When the recoil ejection of Si from the surface of bare Si(100), with buckled dimers (p(2×2)) (kick 25° from the outward normal at a random open azimuth to the Si atom, which has 3 Si-Si bonds to the surface and is outermost, 1.18 nm² cell at 0 K, one trajectory after a recoil of 9.555 eV) is calculated with r2SCAN molecular dynamics, the E$_{kin}$,⊥ of the Si atom at 79.77 fs is 0.77 eV and the E$_{kin}$,⊥ of the Si atom at 104.48 fs is 0.44 eV.
When Cu(111) under a methylated silica monolayer that faces it with 4 Si–H groups per Si8O12 cell (a model of a low-k dielectric) is calculated with rev-vdW-DF2 (remark: not checked against measurements; an idealized interface), the work of adhesion is 0.171 J m⁻².
When an In atom (bonded to 6 O; 2.70 Å from the defect) at an O vacancy (charge +2; the missing O was bonded to 3 In and 1 Zn; nearest metals In at 2.1 Å, Zn at 2.1 Å, In at 2.3 Å, In at 2.7 Å and In at 3.3 Å) in a-In–Ga–Zn–O with cation ratio In:Ga:Zn = 2:1:2 is calculated with r2SCAN (remark: such values missed their lab check, which had only other elements; a learned potential made the glass), the nuclear quadrupole interaction constant C_Q(¹¹⁵In) is -256 MHz and the EFG tensor asymmetry is 0.86.
We ran one-shot HSE06 on r2SCAN+rVV10 orbitals and geometries on a freestanding ZnO thin film with (0001) orientation and 2 cation layers derived from the wurtzite structure (P63mc) (2×2 cell, with 1 × (O²⁻ added on the positive face and O²⁻ taken off on the negative face) per 36 Å² cell, faces named by its polarization as cut) (remark: not checked against measurements; the film left that phase as it relaxed, and what it became depends on the search; the phase may yet survive in DFT; the k-mesh can miss a band edge) and found that its ionization potential (IP) on the positive-polarization side is 6.58 eV, its ionization energy of the negative polar surface is 6.58 eV, its electron affinity of the positive polar surface is 3.33 eV, its E$_{vac}$ − E$_{CBM}$ at the negative polar face is 3.34 eV and its calculated band gap (counting any surface states) is 3.25 eV.
When the band of the antisymmetric C-H stretch of CH3 bonded to N (the higher in wavenumber of 2 such; 2 modes per cell) at the reacting site after the step N-H* + Hf(NEtMe)4 → N-Hf(NEtMe)3* + HNEtMe on AlN(10-10) passivated with one NH$_2$ group on every outermost Al and one H atom on every outermost N (0.9 nm² cell) is calculated with PBEsol (remark: the product may have lower forms), the intensity-weighted harmonic frequency ΣI_iω_i/ΣI_i is 2996 cm⁻¹.
We ran harmonic transition-state theory on r2SCAN+rVV10//rev-vdW-DF2 on the Cu(111) surface reaction H* + AlCl* → HCl* + Al* (remark: the same calculation in rev-vdW-DF2 missed its lab check on barriers; only an estimate, as no saddle converged) and found that its log10 of the forward rate constant in s⁻¹ at 200 °C, per site at unit coverages is -9.9, its log10 of the forward rate constant in s⁻¹ at 300 °C, per site at unit coverages is -5.4 and its log10 of the forward rate constant in s⁻¹ at 400 °C, per site at unit coverages is -2.3.
When a Ga atom (bonded to 4 O; 2.94 Å from the defect) at interstitial H (charge +1; as a hydroxyl; nearest metals Ga at 2.4 Å, Zn at 2.5 Å, Ga at 2.9 Å, In at 3.0 Å and In at 3.0 Å) in amorphous In-Ga-Zn oxide (In:Ga:Zn = 1:3:2) is calculated with LAK on r2SCAN geometries (remark: such values missed their lab check; a learned potential made the glass), the quadrupole interaction constant C_Q of the ⁷¹Ga nucleus is -15.0 MHz.
We ran transition-state theory on rev-vdW-DF2//r2SCAN+rVV10 on the reaction O-[C3H9Si]* + WF6 → O-WF5* + [C3H9Si]F at a full inhibitor layer of (dimethylamino)trimethylsilane (bound by SiMe3(NMe2) + H* → SiC3H9* + C2H7N; 2.8 per nm²) on amorphous SiO2 with 4.1 OH per nm² (1.45 nm² cell, gas at 10 Pa) (remark: not checked against measurements; one patch of a glass that a learned potential made; the slab has a lower form; with estimated vibrations) and found that its Arrhenius activation energy for reaction from the adsorbed state (400 °C) is 1.65 eV, its log10 of the rate constant from the adsorbed state in s⁻¹ at 400 °C is -1.7, its log10 of the backward rate constant (s⁻¹) at 400 °C is 1.5 and its decadic logarithm of the reaction probability per incident molecule at 400 °C is -16.3.
We ran r2SCAN on hydrogen interstitial (H_i) in amorphous In-Ga oxide with In:Ga = 1:2 (charge +1, as a hydroxyl whose O is bonded to Ga at 1.91 Å, In at 2.29 Å, In at 2.33 Å, with the next O 1.8 Å from H) (remark: a learned potential made the glass; this method's wavenumbers just missed their lab check) and found that its O-H stretching mode frequency (harmonic) is 3226 cm⁻¹, its interatomic distance of the O–H bond is 0.991 Å and its Bader charge of H is 0.61 e.
When an N atom (in C8H20HfN2; bonded to 2 C and Hf, and to Hf of the surface) of the adsorbed product of the step O-H* + O-Hf(NEt2)3* → (O)2Hf(NEt2)2* + HNEt2 (earlier: Hf(NEt2)4 binds at O-H and loses NEt2 as HNEt2) on hydroxyl-covered monoclinic HfO$_2$(-111) with OH densities of 2.3 nm⁻² (terminal) and 2.3 nm⁻² (bridging) (coverage 0.76 per nm²) is calculated with HSE06 ΔSCF on r2SCAN+rVV10 geometries (remark: its lab check passed, but had no case like this; the product may have lower forms), the E$_B$(N 1s) (adsorbate-free surface E$_{vac}$ = 0, calibrated to one experimental line) is 402.79 eV.
When orthorhombic HfPdSi in Pnma (r2SCAN structure, axes b < a < c) is calculated with r2SCAN (remark: its Fermi surface is small, so slight doping could change this greatly), the areal ballistic conductance for transport normal to the (111) plane is 0.0503 ×10¹⁵ S/m².
When an unsupported 8-cation-layer ZrO$_2$ (100) slab cleaved from the tetragonal P42/nmc phase (indexed on a 3.6 × 3.6 × 5.2 Å cell, with 1 HCl taken up on each face per 37 Å² cell) is calculated with r2SCAN+rVV10 (remark: not checked against measurements), the Δd_1,2/d$_{bulk}$ (cation layers counted from the surface, average of both surfaces) is -18.4 %, the Δd_2,3/d$_{bulk}$ (cation layers counted from the surface, average of both surfaces) is 13.2 %, the Δd_3,4/d$_{bulk}$ (cation layers counted from the surface, average of both surfaces) is -7.8 % and the Δd_4,5/d$_{bulk}$ (cation layers counted from the surface, average of both surfaces) is 7.5 %.
We ran PBE0-D3(BJ) on r2SCAN+rVV10 geometries on the reaction Ge-O + H2O → Ge-OH + H-O of one molecule with one Ge-O bond in amorphous-phase GeO$_2$ (at one 1.75 Å bond picked as typical, with the attacked Ge bonded to 4 O, and the leaving O to 2 Ge at an angle of 122° to the bond) (remark: barely checked against measurements; a learned potential made the glass; other bonds change too; probably about 0.2 eV too low, to judge by coupled cluster on molecules; includes the molecule's move from another atom, where it may react more easily; the attacked bond doesn't fully break) and found that its E$_{act}$ with respect to the molecule's most favorable state next to the bond is 1.40 eV.
We ran r2SCAN+rVV10 on wurtzite Al$_{0.75}$Sc$_{0.25}$N alloyed with Mg and Hf at 8.33% and 8.33% of the cation sites, respectively (stress-free, one quasi-random Al28Sc12Hf4Mg4N48 cell) (remark: this method missed its lab check) and found that its electromechanical coupling factor kt² is 24.6 %.
When a Zn atom (bonded to 4 O; 3.43 Å from the defect) at an O vacancy holding one H (charge -1; as H on metal; the missing O was bonded to 3 In and 1 Zn; nearest metals Zn at 1.8 Å, In at 2.2 Å, In at 2.7 Å, In at 2.8 Å and In at 3.4 Å) in amorphous In-Ga-Zn oxide (In:Ga:Zn = 2:1:1) is calculated with LAK on r2SCAN geometries (remark: such values missed their lab check; a learned potential made the glass; it may ionize in a larger cell; metals trap two of the electrons, and in HSE06 such forms are almost never as stable as charge +1), the ⁶⁷Zn C_Q is 25.2 MHz.
We ran G0W0@r2SCAN + r2SCAN relaxation energies on $\mathrm{Rh_{Si}}$ in alpha-trisilicon tetranitride (on the 6c site with 4 N neighbours at a mean 1.74 Å) (remark: less sure for a partly filled d or f shell; an unsure finite-size correction; the carriers may be the host's own; a charge may not be stable; the host's gap may be too narrow; not converged with the cell's size; not checked against measurements) and found that its ε(4-/5-) − E$_v$ is 6.17 eV.
When gaseous SnH2Br2 (name: dibromodihydridotin) is calculated with ωB97M-V//ωB97X-D3(BJ), the E(cation, optimized) − E(cation, neutral geometry) is -0.79 eV and the E(anion//anion) − E(anion//neutral) is -1.51 eV.
When gaseous MoO(OB(OSiH3)2)(OH)Br2 is calculated with ωB97X-D3(BJ), the net dipole moment is 1.90 D.
We ran DD-r2SCAN on interstitial H in anatase TiO2 in I41/amd (in its lowest form at each charge) (remark: not checked against measurements) and found that its relaxation volume (charge state +1, electron reservoir at the VBM) is 2.7 Å^3, its trace of the relaxation volume tensor for q = +1, E$_F$ at the CBM is 2.5 Å^3, its dΔE_f/dε for (001) in-plane biaxial strain (positive in tension), q = +1, ε$_F$ = 0 at the VBM is -29 meV/%, its strain sensitivity of the defect formation energy under [100] uniaxial tensile stress, signed minimum over orientations (q = +1, Fermi level at VBM) is -25 meV/% and its strain coefficient of the formation energy (tension positive) for uniaxial loading along [100] with free lateral relaxation, most positive over orientations, charge +1, Fermi level at E$_V$ is 2 meV/%.
When a C dangling bond (backed by three Si) near the interface of SiO2 on the polar faces of 4H-SiC (model 4) (0.8 Å into the 4H-SiC from interface 2, the C face, (000-1), of 4H-SiC against SiO2, total charge 0, reaction: C• + H2 → C-H + H) is calculated with HSE06 (remark: one path at one site in one model; this method missed its lab check), the activation energy of the forward reaction is 0.39 eV, the E$_{TS}$ − E$_{FS}$ is 0.36 eV and the total-energy change from initial to final state is 0.03 eV.
When the reaction Co(acac)3* + H* → Co(acac)2* + Hacac* on Al/Co-terminated CoAl(110) (Hacac: acetylacetone (enol), acac: acetylacetonate) is calculated with r2SCAN+rVV10//rev-vdW-DF2 (remark: this method puts whole depositions too far uphill; the slab's lower magnetic state isn't used), the energy of reaction with all species adsorbed separately is -0.38 eV.
We ran PBEsol on HSE06 geometries on the $\mathrm{O_{i}}$–$\mathrm{F_{i}}$ pair in 4H-carborundum in P6$_3$mc (4H polytype, charge 0, spin 1/2, about Cs symmetry, nucleus: Si with 4 C at 1.85 to 1.89 Å, 1.85 Å from the atom with the most spin, mean of 2 alike) (remark: this charge is never the stable one; the isotropic part lacks core polarization) and found that its isotropic ²⁹Si hyperfine parameter A$_{iso}$ is 5.14 MHz and its anisotropic HF interaction constant b for ²⁹Si (defined by A∥ = a + 2b) is -0.95 MHz.
When an O atom (bonded to 2 Ga and 1 Zn; 3.50 Å from the defect) at an O vacancy holding one H (charge +1; as H on metal; the missing O was bonded to 2 In, 1 Ga and 1 Zn; nearest metals Ga at 1.7 Å, In at 2.4 Å, Zn at 2.6 Å, In at 2.8 Å and Zn at 3.2 Å) in InGaZnO$_4$ with an amorphous structure is calculated with HSE06 on r2SCAN geometries (remark: such values missed their lab check; a learned potential made the glass), the ¹⁷O NMR quadrupolar coupling parameter C_Q is 5.41 MHz.
We ran ωB97M-V/SMD//B3LYP-D4 on the aqueous cleavage of the Si-O bond of Si((CH2)3NH2)(OH)2-OSiH3 (a cluster model of a low-k film or a silane's monolayer) by OH⁻ (3 further explicit waters, etchant at 1 mol/L, associative path) (remark: this method missed its lab check; the change with temperature is unreliable) and found that its overall free-energy barrier ΔG‡ (80 °C, largest climb from the reactants or any earlier minimum) is 65.1 kJ mol⁻¹ and its log10 of the per-bond transition state theory rate in s⁻¹ at 80 °C in 1 M etchant is 3.2.
We ran LAK with a full core hole on r2SCAN geometries on an O atom (neighbours Zn at 1.97 Å (which has 4 O), Zn at 2.01 Å (3 O), Zn at 2.03 Å (4 O), In at 2.17 Å (6 O); 3.1 Å from the defect) at an O vacancy (charge 0; the missing O was bonded to 1 Ga and 2 Zn; nearest metals Ga at 1.5 Å, Zn at 1.6 Å, Zn at 2.0 Å, Zn at 3.5 Å and Zn at 3.6 Å) in amorphous In-Ga-Zn oxide (In:Ga:Zn = 1:1:2) (1 eV broadening, energy scale calibrated to ZnO's measured peak) (remark: such values missed their lab check; a learned potential made the glass) and found that its oxygen K-edge XAS onset (0.25 Mb cross-section threshold) is 531.80 eV, its centre of gravity of the oxygen K-edge X-ray absorption spectrum over 528–548 eV is 538.42 eV, its energy of the 1st of 3 peaks in the oxygen K-edge X-ray absorption spectrum is 534.1 eV, its energy of the 2nd of 3 maxima in the oxygen K-edge X-ray absorption spectrum is 538.4 eV and its hν at O K-edge XAS peak 3 of 3 is 541.9 eV.
We ran r2SCAN on shear displacement of 1/6[11-2] across the (111) slip plane in cubic elemental ruthenium (Ru) in Fm-3m (under 2% compressive biaxial strain in the plane) (remark: not checked against measurements) and found that its γ$_{us}$ (normal relaxation only) is 608 mJ/m², its position of the unstable stacking fault as a fraction of the slip vector (normal relaxation only) is 0.48, its peak restoring shear stress from the GSFE curve, normal-only relaxation is 13.02 GPa and its generalized stacking fault energy (GSFE) at the end of the slip path, relaxed only normal to the fault plane is -454 mJ/m².
When the gas-phase oxidative addition Ru(acac)2(CO) + SiH4 → RuH(SiH3)(acac)2(CO) (acac: acetylacetonate) is calculated with PBE0-D3(BJ)//ωB97X-D3(BJ) (remark: the same calculation in ωB97M-V missed its lab check on transition metals' reaction enthalpies; a species has a lower, rearranged form), the molar reaction enthalpy Δ$_r$H at T = 298 K is -6.9 kJ mol⁻¹.
When a surface O atom (bonded to 3 Mo, and to Zr of the adsorbate; 0.1 Å above the adsorbate-free surface's top heavy atom; one of 2 alike) beside intact adsorbed ZrCp(NMe2)3 on Mo(110)-(2×1)-O (θ = 1/2, 3-fold hollow sites) (coverage 0.89 per nm²) is calculated with r2SCAN+rVV10 (remark: at best metastable, as a reacted form is lower), the shortest O–Mo bond is 2.07 Å, the maximum bond distance r$_{max}$(O–Mo) is 2.10 Å and the O–Zr bond length to the adsorbate is 2.16 Å.
We ran B2GP-PLYP-D3(BJ)//ωB97X-D3(BJ) on the gas-phase dissociative electron attachment e⁻ + SnH2(NMe2)2 → SnH(NMe2)2⁻ + H (remark: not checked against measurements) and found that its thermodynamic threshold (T = 0 K) is 0.86 eV.
When interstitial H (charge 0; as H on metal; nearest metals Zn at 1.7 Å, Zn at 2.0 Å, Zn at 2.5 Å, In at 2.6 Å and Zn at 3.0 Å) in a-In–Ga–Zn–O with cation ratio In:Ga:Zn = 5:1:6 is calculated with LAK on r2SCAN geometries (remark: not checked against measurements; a learned potential made the glass; the structure isn't a minimum in HSE06; this form is never the stable one in HSE06), the standard deviation of the full EPR spectrum due to In, Ga and H hyperfine splittings is 13.6 mT, the residual In, Ga and H hyperfine-induced ESR width without the dominant nucleus (SD of the full spectrum about its centre) is 8.4 mT and the participation ratio (PR) of the spin density as a fraction of a roughly 160-atom cell is 0.057.
When a neutral Mn atom interacting with a neutral Ba atom in vacuum (lowest electronic state found, relative to the separate atoms) is calculated with scalar-relativistic ωB97M-V (remark: not checked against measurements), the interatomic potential energy U(r) at r = 0.3 Å is 8592.2 eV, the interatomic potential energy U(r) at r = 0.35 Å is 5802.8 eV, the interatomic potential energy U(r) at r = 0.4 Å is 4074.5 eV, the interatomic potential energy U(r) at r = 0.45 Å is 2912.2 eV, the interatomic potential energy U(r) at r = 0.5 Å is 2081.3 eV and the interatomic potential energy U(r) at r = 0.6 Å is 1121.5 eV.
We ran r2SCAN on r2SCAN+rVV10 geometries on one CO molecule in Si$_{32}$C$_{16}$O$_{48}$H$_{32}$ supercell representing OSG (SiCOH) with one CH$_2$ bridge per three oxygen bridges (at one cell's lowest site, centred 2.88 Å from the nearest atom of the undisturbed glass, closest contact O to H 2.58 Å) (remark: not checked against measurements; the glass is a bond-switching model) and found that its incorporation energy E$_{inc}$ (free-gas reference, negative means bound) is -0.10 eV.